DFT results

compound; case; theory; remark; ΔE_removal at the most favorable site found, with any ligands drawn from the surface [eV]
initially clean rutile TiO2(110) with 1.7 O atoms per nm² each replaced by 2 Br atoms; removal of one surface atom as TiBr4(g), lateral cell area of 1.15 nm²; HSE06//r2SCAN+rVV10; "not checked against measurements; a rebuilt layer, which a real surface needn't reach; an upper bound; sensitive to the slab's thickness"; 2.65